DFT results

SevenNet-0 (machine-learned potential) gives ordered GaAs<sub>0.8</sub>Sb<sub>0.2</sub> (space group R3m, No. 160) a polycrystalline shear modulus in the Voigt-Reuss-Hill approximation of 21.47 GPa, a polycrystalline Young's modulus (Hill) of 56.55 GPa, an elastic modulus C<sub>11</sub> of 84.42 GPa, an elastic modulus C<sub>12</sub> of 37.12 GPa, an elastic modulus C<sub>13</sub> of 33.30 GPa and an elastic modulus C<sub>33</sub> of 87.97 GPa. GGA-PBEsol predicts that Al<sub>3</sub>O<sub>6</sub>Sc (space group R3, No. 146) has a polycrystalline shear modulus in the Voigt-Reuss-Hill approximation of 120.0 GPa, a polycrystalline Young's modulus (Hill) of 304.3 GPa, an elastic modulus C<sub>11</sub> of 411.4 GPa, an elastic modulus C<sub>12</sub> of 171.9 GPa, an elastic modulus C<sub>13</sub> of 115.8 GPa and an elastic modulus C<sub>33</sub> of 355.3 GPa. PET-MAD-S 1.6 (machine-learned potential) gives K3NaAu8 (space group P3m1) a polycrystalline shear modulus in the Voigt-Reuss-Hill approximation of 22.48 GPa, a polycrystalline Young's modulus (Hill) of 60.23 GPa, a highest Γ-point phonon frequency of the simulation cell of 165.9 cm^-1, a ΔE<sub>mix</sub> vs. P63/mmc KAu<sub>2</sub> and P63/mmc NaAu<sub>2</sub> of 8.551 meV/atom, a ν<sub>H</sub> of 0.340 and a v<sub>L</sub> (polycrystal) of 2.948 km s⁻¹. r²SCAN predicts that scandium orthotantalate (space group Pc, No. 7) has a polycrystalline shear modulus in the Voigt-Reuss-Hill approximation of 96.12 GPa and a polycrystalline Young's modulus (Hill) of 242.4 GPa. SevenNet-0 (machine-learned potential) predicts that Ag<sub>2</sub>Bi<sub>2</sub>Cs<sub>3</sub>K (space group Pm, No. 6) (remark: doubtful: it relaxed to a cell whose proportions differ from the given one's by over 8%) has a polycrystalline shear modulus in the Voigt-Reuss-Hill approximation of 4.43 GPa, a polycrystalline Young's modulus (Hill) of 11.70 GPa, a highest Γ-point phonon frequency of the simulation cell of 168.0 cm^-1, a ΔE<sub>mix</sub> vs. Cmcm K<sub>2</sub>AgBi and Cmcm Cs<sub>2</sub>AgBi of 7.115 meV/atom, a ν<sub>H</sub> of 0.321 and a v<sub>L</sub> (polycrystal) of 1.815 km s⁻¹. PET-OMAD-S (machine-learned potential) predicts that Ta3Nb2VN6 (space group P321) has a polycrystalline shear modulus in the Voigt-Reuss-Hill approximation of 164.3 GPa, a polycrystalline Young's modulus (Hill) of 413.6 GPa, an elastic modulus C<sub>11</sub> of 465.0 GPa, an elastic modulus C<sub>12</sub> of 211.5 GPa, an elastic modulus C<sub>13</sub> of 154.9 GPa and an elastic modulus C<sub>33</sub> of 605.4 GPa. MACE-MPA-0 (machine-learned potential) predicts that Co<sub>8</sub>Sn<sub>4</sub>Ti<sub>3</sub>V (space group Pm-3m, No. 221) has a polycrystalline shear modulus in the Voigt-Reuss-Hill approximation of 44.04 GPa, a polycrystalline Young's modulus (Hill) of 121.6 GPa, a highest Γ-point phonon frequency of the simulation cell of 252.3 cm^-1, a ΔE<sub>mix</sub> vs. Fm-3m VCo<sub>2</sub>Sn and Fm-3m TiCo<sub>2</sub>Sn of 0.813 meV/atom and a ν<sub>H</sub> of 0.381. GFN1-xTB (tight binding) gives Ge<sub>3</sub>Si<sub>2</sub>Sn (space group Cmc2<sub>1</sub>, No. 36) a polycrystalline shear modulus in the Voigt-Reuss-Hill approximation of 32.40 GPa, a polycrystalline Young's modulus (Hill) of 85.07 GPa, a highest Γ-point phonon frequency of the simulation cell of 351.0 cm^-1, a ΔE<sub>mix</sub> vs. P63mc SiGe and P63mc SnGe of -45.50 meV/atom, a ν<sub>H</sub> of 0.313 and an empirical-model Hv of 4.893 GPa. PET-MAD-S 1.6 (machine-learned potential) predicts that GePt<sub>2</sub>SiTi<sub>2</sub> (space group R3m, No. 160) has a polycrystalline shear modulus in the Voigt-Reuss-Hill approximation of 68.69 GPa, a polycrystalline Young's modulus (Hill) of 181.4 GPa, an elastic modulus C<sub>11</sub> of 269.6 GPa, an elastic modulus C<sub>12</sub> of 122.9 GPa, an elastic modulus C<sub>13</sub> of 112.2 GPa and an elastic modulus C<sub>33</sub> of 281.1 GPa. DFT-LDA predicts that HfO<sub>6</sub>SnSr<sub>2</sub> (space group C2/m, No. 12) has a polycrystalline shear modulus in the Voigt-Reuss-Hill approximation of 82.08 GPa, a polycrystalline Young's modulus (Hill) of 213.0 GPa and a ν<sub>H</sub> of 0.297. r²SCAN predicts that digallium trisulfide (space group R-3c, No. 167) has a polycrystalline shear modulus in the Voigt-Reuss-Hill approximation of 32.88 GPa, a polycrystalline Young's modulus (Hill) of 88.65 GPa, an elastic modulus C<sub>11</sub> of 160.3 GPa, an elastic modulus C<sub>12</sub> of 86.91 GPa, an elastic modulus C<sub>13</sub> of 53.35 GPa and an elastic modulus C<sub>33</sub> of 169.8 GPa. GGA-PBEsol predicts that ScAlP2 (space group P3m1) has a polycrystalline shear modulus in the Voigt-Reuss-Hill approximation of 14.97 GPa, a polycrystalline Young's modulus (Hill) of 42.04 GPa, an elastic modulus C<sub>11</sub> of 102.0 GPa and an elastic modulus C<sub>12</sub> of 55.47 GPa. r²SCAN predicts that ordered PbTe<sub>0.5</sub>S<sub>0.5</sub> (space group P4/mmm, No. 123) has a polycrystalline shear modulus in the Voigt-Reuss-Hill approximation of 28.28 GPa, a polycrystalline Young's modulus (Hill) of 71.33 GPa, a ΔE<sub>mix</sub> vs. Fm-3m PbS and Fm-3m PbTe of 93.46 meV/atom, a ν<sub>H</sub> of 0.261, a v<sub>L</sub> (polycrystal) of 3.370 km s⁻¹ and a polycrystalline shear wave velocity of 1.915 km s⁻¹. EAM (force field) gives Al<sub>4</sub>CuTi (space group Amm2, No. 38) a polycrystalline shear modulus in the Voigt-Reuss-Hill approximation of 33.49 GPa and a polycrystalline Young's modulus (Hill) of 87.95 GPa. PET-OMAD-S+D3(BJ) (machine-learned potential) predicts that MoSeTe (space group R3m) has a polycrystalline shear modulus in the Voigt-Reuss-Hill approximation of 51.88 GPa, a polycrystalline Young's modulus (Hill) of 130.2 GPa, an elastic modulus C<sub>11</sub> of 213.0 GPa, an elastic modulus C<sub>12</sub> of 25.39 GPa, an elastic modulus C<sub>13</sub> of 38.89 GPa and an elastic modulus C<sub>33</sub> of 168.3 GPa. EAM (force field) gives AgCo<sub>2</sub>Cu (space group P-6m2, No. 187) a polycrystalline shear modulus in the Voigt-Reuss-Hill approximation of 44.57 GPa, a polycrystalline Young's modulus (Hill) of 121.0 GPa, an elastic modulus C<sub>11</sub> of 202.3 GPa, an elastic modulus C<sub>12</sub> of 124.3 GPa, an elastic modulus C<sub>13</sub> of 95.30 GPa and an elastic modulus C<sub>33</sub> of 240.3 GPa. PET-OMAD-S (machine-learned potential) predicts that ZrTi3Si4 (space group Pm) has a polycrystalline shear modulus in the Voigt-Reuss-Hill approximation of 94.29 GPa and a polycrystalline Young's modulus (Hill) of 231.8 GPa. PET-OMAD-S+D3(BJ) (machine-learned potential) predicts that S<sub>2</sub>Se<sub>3</sub>TeZn<sub>6</sub> (space group C2, No. 5) has a polycrystalline shear modulus in the Voigt-Reuss-Hill approximation of 28.49 GPa, a polycrystalline Young's modulus (Hill) of 75.12 GPa, a highest Γ-point phonon frequency of the simulation cell of 320.6 cm^-1, a ΔE<sub>mix</sub> vs. P-4m2 Zn<sub>2</sub>SSe and P-4m2 Zn<sub>2</sub>TeSe of 4.008 meV/atom, a ν<sub>H</sub> of 0.319 and a v<sub>L</sub> (polycrystal) of 4.488 km s⁻¹. SevenNet-0 (machine-learned potential) gives NaBiF4 (space group R-3m) a polycrystalline shear modulus in the Voigt-Reuss-Hill approximation of 22.65 GPa, a polycrystalline Young's modulus (Hill) of 58.39 GPa, an elastic modulus C<sub>11</sub> of 96.20 GPa, an elastic modulus C<sub>12</sub> of 38.78 GPa, an elastic modulus C<sub>13</sub> of 24.47 GPa and an elastic modulus C<sub>33</sub> of 61.98 GPa. PET-OMat-S (machine-learned potential) predicts that GeHfN<sub>8</sub>Si<sub>2</sub>Sn<sub>2</sub> (space group Pm, No. 6) has a polycrystalline shear modulus in the Voigt-Reuss-Hill approximation of 49.70 GPa, a polycrystalline Young's modulus (Hill) of 134.9 GPa, a highest Γ-point phonon frequency of the simulation cell of 951.7 cm^-1, a ΔE<sub>mix</sub> vs. Pm GeSn<sub>3</sub>Si<sub>2</sub>N<sub>8</sub> and Pm GeHf<sub>3</sub>Si<sub>2</sub>N<sub>8</sub> of -4.276 meV/atom, a ν<sub>H</sub> of 0.357 and a v<sub>L</sub> (polycrystal) of 6.341 km s⁻¹. MACE-MPA-0 (machine-learned potential) gives GeN<sub>4</sub>Sn<sub>2</sub> (space group P2<sub>1</sub>/m, No. 11) a polycrystalline shear modulus in the Voigt-Reuss-Hill approximation of 34.71 GPa, a polycrystalline Young's modulus (Hill) of 96.14 GPa, a ν<sub>H</sub> of 0.385, an empirical-model Hv of 5.241 GPa, a v<sub>L</sub> (polycrystal) of 5.755 km s⁻¹ and a polycrystalline shear wave velocity of 2.490 km s⁻¹. PET-MAD-S 1.6 (machine-learned potential) predicts that AlF<sub>9</sub>In<sub>2</sub> (space group P-3m1, No. 164) has a polycrystalline shear modulus in the Voigt-Reuss-Hill approximation of 45.25 GPa, a polycrystalline Young's modulus (Hill) of 119.2 GPa, a highest Γ-point phonon frequency of the simulation cell of 700.1 cm^-1, a ν<sub>H</sub> of 0.316, a v<sub>L</sub> (polycrystal) of 6.638 km s⁻¹ and a polycrystalline shear wave velocity of 3.440 km s⁻¹. PET-OMat-S (machine-learned potential) gives ordered GeTe<sub>0.5</sub>Se<sub>0.5</sub> (space group R3m, No. 160) a polycrystalline shear modulus in the Voigt-Reuss-Hill approximation of 20.34 GPa, a polycrystalline Young's modulus (Hill) of 50.39 GPa, an elastic modulus C<sub>11</sub> of 75.37 GPa, an elastic modulus C<sub>12</sub> of 22.28 GPa, an elastic modulus C<sub>13</sub> of 20.96 GPa and an elastic modulus C<sub>33</sub> of 33.40 GPa. GGA-PBE gives HgSeTeZn (space group R3m, No. 160) (remark: doubtful) a polycrystalline shear modulus in the Voigt-Reuss-Hill approximation of 14.72 GPa, a polycrystalline Young's modulus (Hill) of 39.50 GPa, an elastic modulus C<sub>11</sub> of 59.94 GPa, an elastic modulus C<sub>12</sub> of 31.67 GPa, an elastic modulus C<sub>13</sub> of 28.65 GPa and an elastic modulus C<sub>33</sub> of 78.99 GPa. GGA-PBE gives ordered Al<sub>0.75</sub>In<sub>0.25</sub>Sb (space group P-43m, No. 215) a polycrystalline shear modulus in the Voigt-Reuss-Hill approximation of 26.36 GPa, a polycrystalline Young's modulus (Hill) of 66.47 GPa, a ΔE<sub>mix</sub> vs. F-43m InSb and F-43m AlSb of 9.047 meV/atom, a ν<sub>H</sub> of 0.261, an empirical-model Hv of 3.980 GPa and a v<sub>L</sub> (polycrystal) of 4.258 km s⁻¹. PET-OMat-S (machine-learned potential) gives Ag<sub>3</sub>Cu<sub>4</sub>Pt (space group R3m, No. 160) a polycrystalline shear modulus in the Voigt-Reuss-Hill approximation of 38.56 GPa, a polycrystalline Young's modulus (Hill) of 105.0 GPa, an elastic modulus C<sub>11</sub> of 203.4 GPa, an elastic modulus C<sub>12</sub> of 103.3 GPa, an elastic modulus C<sub>13</sub> of 83.45 GPa and an elastic modulus C<sub>33</sub> of 192.1 GPa. r2SCAN+D3(BJ) gives MgGeN2 (space group P3m1) a polycrystalline shear modulus in the Voigt-Reuss-Hill approximation of 79.56 GPa, a polycrystalline Young's modulus (Hill) of 202.5 GPa, an elastic modulus C<sub>11</sub> of 276.3 GPa, an elastic modulus C<sub>12</sub> of 102.3 GPa and an elastic modulus C<sub>13</sub> of 70.21 GPa. PET-OMat-S (machine-learned potential) gives Al<sub>5</sub>CoPt<sub>3</sub>Ru (space group Amm2, No. 38) a polycrystalline shear modulus in the Voigt-Reuss-Hill approximation of 59.86 GPa, a polycrystalline Young's modulus (Hill) of 161.8 GPa, a highest Γ-point phonon frequency of the simulation cell of 352.3 cm^-1, a ν<sub>H</sub> of 0.352, a v<sub>L</sub> (polycrystal) of 4.979 km s⁻¹ and a polycrystalline shear wave velocity of 2.381 km s⁻¹. r²SCAN gives Al<sub>2</sub>AsIn<sub>2</sub>Sb<sub>3</sub> (space group Amm2, No. 38) a polycrystalline shear modulus in the Voigt-Reuss-Hill approximation of 28.49 GPa, a polycrystalline Young's modulus (Hill) of 72.38 GPa, a highest Γ-point phonon frequency of the simulation cell of 321.8 cm^-1, a ν<sub>H</sub> of 0.270, an empirical-model Hv of 4.301 GPa and a v<sub>L</sub> (polycrystal) of 4.282 km s⁻¹. PET-OMat-S (machine-learned potential) gives CrHf<sub>2</sub>N<sub>3</sub> (space group P-3m1, No. 164) a polycrystalline shear modulus in the Voigt-Reuss-Hill approximation of 143.8 GPa, a polycrystalline Young's modulus (Hill) of 361.6 GPa, an elastic modulus C<sub>11</sub> of 460.7 GPa, an elastic modulus C<sub>12</sub> of 149.3 GPa, an elastic modulus C<sub>13</sub> of 170.6 GPa and an elastic modulus C<sub>33</sub> of 343.8 GPa. PET-OMat-S (machine-learned potential) gives CdHg3Se4 (space group P-43m) a polycrystalline shear modulus in the Voigt-Reuss-Hill approximation of 14.62 GPa, a polycrystalline Young's modulus (Hill) of 39.24 GPa, a ΔE<sub>mix</sub> vs. F-43m HgSe and F-43m CdSe of 4.124 meV/atom, a ν<sub>H</sub> of 0.342, a v<sub>L</sub> (polycrystal) of 2.952 km s⁻¹ and a polycrystalline shear wave velocity of 1.447 km s⁻¹. PET-OMat-S (machine-learned potential) gives Pd<sub>3</sub>Pt<sub>5</sub>Se<sub>8</sub> (space group P1, No. 1) a polycrystalline shear modulus in the Voigt-Reuss-Hill approximation of 29.39 GPa, a polycrystalline Young's modulus (Hill) of 80.67 GPa, a highest Γ-point phonon frequency of the simulation cell of 247.1 cm^-1 and a ΔE<sub>mix</sub> vs. P42/m PdSe and P42/m PtSe of -6.428 meV/atom.